Task: estimate the Buckingham (force field) result for TiO2 (P6_222, hexagonal) (under +1.5% shear between [1-100] and [11-20]).
Answer: total energy per atom referenced to zero strain 0.190 meV/atom and stress in shear 0.189 GPa

Q: What does GW (G₀W₀@PBEsol) give for MoSTe (R3m, rhombohedral) (at p = 1 GPa)?
A: The calculated minimum vertical band gap is 1.895 eV.

Q: What does PBEsol give for ordered Sc0.5Al0.5N (I4_1/amd, tetragonal) (+0.8% (001) biaxial strain)?
A: The lattice constant a is 4.384 Å, the c-axis length is 8.321 Å, the density is 4.151 g/cm^3, the mean nearest-neighbour distance is 2.033 Å, the minimum first-shell distance around N is 1.986 Å and the distance from nitrogen to the furthest atom in its first coordination sphere is 2.194 Å.

Task: estimate the HSEsol result for an ultrathin sheet of ordered W0.5Mo0.5Se2 (remark: doubtful: the step to a band edge, which was taken from another method's bands, may not hold here).
Answer: calculated minimum vertical band gap 0.463 eV

Q: What does PBEsol give for FeCo6Pt (P4/mmm, tetragonal)?
A: The calculated VBM–CBM gap is 0.00 eV.

Q: What does MACE-MPA-0+D3(BJ) (machine-learned potential) give for Ga2TeSe (P3m1) (remark: without LO-TO splitting)?
A: The highest optical phonon frequency at Γ is 272 1/cm.

Task: estimate the PBEsol result for WRuO4 (Cmmm, orthorhombic) (remark: doubtful: it includes the strain energy of another functional's geometry).
Answer: formation energy from the elements -1.58 eV/atom

Task: estimate the rSCAN result for an ultrathin sheet of ordered Sn0.5Ge0.5Se0.5Te0.5 (uniaxial ΔL/L_0 = -1.6% along the in-plane direction orthogonal to a shortest lattice vector).
Answer: calculated minimum vertical band gap 0.819 eV